Calculated properties

LaAgOTe (P4/nmm), O_Te defect / r2SCAN with HSE06 band edges / ZPL energy for electron capture by the 0 charge state: 1.32 eV / d_FC (electron capture, initial charge state 0): 0.48 eV / vertical emission energy for radiative electron capture by the 0 state: 0.84 eV / photoluminescence linewidth at room temperature for recombination of a conduction-band electron with the defect in charge state 0: 0.38 eV
HgUO2(TeO3)2 (C2/m) / r2SCAN+rVV10 / volume per atom: 16 Å3/atom
ZrCuSiAs-type LaZnAsO (P4/nmm), C_As defect / r2SCAN with HSE06 band edges (remark: further charges may be stable) / (-1/0) thermodynamic transition level above the valence band edge: 0.29 eV / (-1/0) thermodynamic transition level below the conduction band edge: 1.02 eV
gamma-TeO2, Te_i defect, under the most favorable growth conditions for the defect / r2SCAN with HSE06 band edges / energy of defect formation with the Fermi level at the gap centre: 2.63 eV
BaMgNiF6 (10-11) (P-31c), top layer F, then Ba, from the bulk band edges / r2SCAN+U / valence band maximum below the vacuum level: 6.9 eV
cuprite (Cu2O), Zn_Cu–Na_Cu center / DFT (r2SCAN) / binding energy for Na_Cu^{0} + Zn_Cu^{+1} -> (Na_Cu-Zn_Cu)^{+1} (energy released on pairing): 0.13 eV / binding energy for Na_Cu^{0} + Zn_Cu^{0} -> (Na_Cu-Zn_Cu)^{0} (energy released on pairing): 0.24 eV / binding energy for Na_Cu^{0} + Zn_Cu^{-1} -> (Na_Cu-Zn_Cu)^{-1} (energy released on pairing): 0.35 eV
aragonite-type PbCO3, F_O defect, crystallographic site 8d, x/a = 0.09, y/b = 0.04, z/c = 0.82 / r2SCAN with HSE06 band edges / ZPL position for hole capture by a center of charge -1: 2.73 eV / structural relaxation energy after a defect of charge -1 captures a hole: 1.29 eV / average phonon energy for hole capture in charge state -1: 84 meV / classical barrier ΔE_b for non-radiative hole capture in the -1 charge state: 0.41 eV / free-to-bound emission peak (radiative hole capture, initial q = -1): 1.45 eV / full width at half maximum of the emission band at room temperature for hole capture at charge -1: 0.80 eV
PbSnTe2 (110) (P4/mmm), top layer PbSnTe2, then PbSnTe2, from the bulk band edges / hybrid DFT (HSE06) / valence band maximum below the vacuum level: 4.1 eV